La3YS6 [P3m1]
functional: HSE06
ΔHf: -2.32 eV per atom